{"formula": "CdMgS2", "sg": "P-4m2, tetragonal", "xc": "r2SCAN+rVV10", "density ρ [g/cm3]": 3.52, "ΔE vs. competing phases [meV/atom]": 31, "cohesive energy per atom [eV per atom]": 3.54}
{"formula": "MnNi7", "sg": "P4/mmm", "xc": "DFT (r2SCAN)", "density ρ [g/cm3]": 8.91, "ΔE vs. competing phases [meV/atom]": 15, "cohesive energy per atom [eV per atom]": 4.56, "density of states at the Fermi energy [per eV per atom]": 1.07}
{"formula": "CsCl-type GaRu", "xc": "DFT (r2SCAN)", "density ρ [g/cm3]": 10.52, "cohesive energy per atom [eV per atom]": 4.89, "density of states at the Fermi energy [per eV per atom]": 0.877}
{"formula": "CoNd3P2", "sg": "Pnma, orthorhombic", "xc": "DFT (r2SCAN)", "density ρ [g/cm3]": 6.86, "ΔE vs. competing phases [meV/atom]": 104, "density of states at the Fermi energy [per eV per atom]": 0.39}
{"formula": "CuNbZr", "sg": "P4/nmm, tetragonal", "xc": "DFT (r2SCAN)", "density ρ [g/cm3]": 7.83, "ΔE vs. competing phases [meV/atom]": 34, "cohesive energy per atom [eV per atom]": 5.41, "density of states at the Fermi energy [per eV per atom]": 0.84}
{"formula": "CoNb2", "sg": "I4/mcm, tetragonal", "xc": "DFT (r2SCAN)", "density ρ [g/cm3]": 8.80, "ΔE vs. competing phases [meV/atom]": -9, "cohesive energy per atom [eV per atom]": 5.96, "density of states at the Fermi energy [per eV per atom]": 0.83}
{"formula": "Ti4MnRu3", "sg": "P4/mmm", "xc": "DFT (r2SCAN)", "density ρ [g/cm3]": 7.94, "ΔE vs. competing phases [meV/atom]": 5, "cohesive energy per atom [eV per atom]": 5.77, "density of states at the Fermi energy [per eV per atom]": 0.33}
{"formula": "CoPrSi", "sg": "P4/nmm, tetragonal", "xc": "DFT (r2SCAN)", "density ρ [g/cm3]": 6.47, "ΔE vs. competing phases [meV/atom]": -62, "density of states at the Fermi energy [per eV per atom]": 0.31}